When Mg2TeSe (R3m) (temperature: 500) is calculated with r2SCAN+rVV10, the highest principal lattice thermal conductivity (LTC) at 500 K from an r2SCAN phonon BTE calculation is 7.02 W/(m·K), the lattice contribution to the thermal conductivity at 500 K (directional average, single isotope per element, r2SCAN + BTE) is 6.72 W/(m·K), the four-phonon contribution to the total scattering rate of heat-carrying phonons at 500 K (BTE, r2SCAN) is 24.3 %, the MFP below which phonons contribute 50% of κ_lat at 500 K (r²SCAN, BTE) is 44.1 nm, the a-axis lattice thermal conductivity at 500 K (r2SCAN, phonon BTE) is 7.02 W/(m·K) and the κL along b at 500 K (r2SCAN, phonon BTE) is 7.02 W/(m·K).